When a single indium adatom on a bare TiC(100) surface is calculated with rev-vdW-DF2 (remark: the same calculation in r2SCAN+rVV10 missed its lab check on metal adatoms), the adsorption energy relative to the free atom (negative = bound) is -2.236 eV.

We ran r2SCAN on interstitial Co (Co(i)) diffusion in dinickel silicide [Pnma] (lattice parameters b < a < c) and found that its Bader charge on Co at the saddle point is -0.64 e, its m_Co at the TS is 0.77 μB, its saddle-point relaxation volume is 18.6 Å3, its shortest Co–Si separation in the transition-state geometry is 2.08 Å and its shortest Co–Ni separation in the transition-state geometry is 2.14 Å.

We ran ωB97M-V//r2SCAN+rVV10 on the reaction Ti* + 4 F* + SiH4(g) → Ti vacancy + TiHF3(g) + SiH3F(g) at a top Ti atom (originally bonded to 4 O and 2 F) on fluorinated anatase TiO2(101), with 10.3 F per nm² (1.16 nm² supercell) (remark: r2SCAN+rVV10 missed its lab check on which materials etch) and found that its overall reaction energy, normalised to the number of atoms removed is 4.27 eV.

When O on the P site next to a Ga vacancy (O(P)–V(Ga)) in gallium phosphide (charge 0, C3v symmetry, local vibrational mode: the highest of 2, 2-fold degenerate) is calculated with r2SCAN, the fraction of the mode's kinetic energy localized on the defect's O atom is 0.86.

We ran PBEsol ΔSCF on r2SCAN+rVV10 geometries on a Cl atom (bonded to Al of the surface) of reacted Si2Cl6 (split into Cl5Si2 (on Al) and Cl (on Al)) on bare Al(111) (coverage 0.91 per nm²) (remark: not checked against measurements; other products may be lower) and found that its Cl 2p3/2 binding energy shift relative to Cl bonded to Si in gas-phase Si2Cl6 (work function of the adsorbate-free surface added) is -4.06 eV.

When the product complex of the gas-phase ligand exchange Sc(MeCp)3 + Al(CH3)3 → Sc(MeCp)2(CH3) + Al(MeCp)(CH3)2 (singlet) is calculated with ωB97X-D3(BJ), the MBO(Sc–H) for the additional bond between reactants 1 and 2 is 0.12 and the Hirshfeld partial charge summed over the first reactant's atoms is 0.05 e.

We ran ωB97M-V//ωB97X-D3(BJ) on the product complex of the gas-phase ligand exchange Ni(Me-amd)2 + SiH2Cl2 → Ni(Me-amd)Cl + SiH2ClN(C(CH3)(NCH3))(CH3) (singlet; Me-amd: N,N'-dimethylacetamidinate) (remark: not checked against measurements; spin-contaminated) and found that its H(298 K) − ΣH(free reactants, 298 K) is -100.2 kJ/mol.

We ran PBEsol on r2SCAN geometries on Zn on the N site (Zn(N)) in tantalum nitride [P-62m] (rich limits from the elemental reference phases or the onset of spontaneous vacancy formation, neglecting secondary compound phases) (remark: not checked against measurements; may not be converged with the cell's size) and found that its Zn impurity formation energy in the Ta-rich limit, referenced to bulk Zn is 5.35 eV and its Zn impurity formation energy in the N-rich limit, referenced to bulk Zn is 8.03 eV.

When a single Ni adatom at a B step (with a triangular microfacet) of Cu(111) is calculated with PBEsol (remark: the same calculation in r2SCAN+rVV10 missed its lab check on metal adatoms), the adsorption energy at the step foot, relative to the free atom (negative = bound) is -4.532 eV.

When Cl on S's site next to Na on Zn's site in zinc-blende ZnS [F-43m] (charge 0) is calculated with r2SCAN (remark: such values missed their lab check, which had only other elements), the initial-state chemical shift of the Zn 2p binding energy with respect to the defect-free host, averaged over 3 atoms located 3.0 Å from the center of the defect is 0.36 eV, the initial-state chemical shift of the S 2p binding energy with respect to the defect-free host, averaged over 3 atoms located 3.3 Å from the center of the defect is -0.77 eV, the initial-state chemical shift of the S 2p binding energy with respect to the defect-free host, averaged over 5 atoms located 3.9 Å from the center of the defect is 0.13 eV, the initial-state chemical shift of the S 2p binding energy with respect to the defect-free host, averaged over 3 atoms located 4.6 Å from the center of the defect is 0.16 eV and the initial-state chemical shift of the Zn 2p binding energy with respect to the defect-free host, averaged over 2 atoms located 5.1 Å from the center of the defect is -0.21 eV.

We ran rev-vdW-DF2 on Al_S in free-standing monolayer 1T-HfS2 (remark: a shallow level, mostly set by the cell's size; depends on the cell's size; such values missed their lab check) and found that its (0/+) charge transition level above the VBM is 1.01 eV, its (0/+) charge transition level below the CBM is 0.21 eV and its Fermi-level position of the +1/0 charge-state transition, with the vacuum level as zero is -5.51 eV.

We ran rev-vdW-DF2//r2SCAN+rVV10 on the reaction SbH2* → SbH* + H* (decomposition of an adsorbed fragment; the group's H moves to a surface Ge atom that is two bonds from its site, and its Sb atom bonds to a surface Ge atom that is two bonds from its site) at the two atoms of one dimer (Ge-SbH2 and Ge-H) on otherwise clean Ge(001)-(2×1) surface (2.56 nm² supercell) (remark: not checked against measurements) and found that its ΔE_rxn is -0.29 eV and its reaction energy for forming the product at the most favorable site found is -0.55 eV.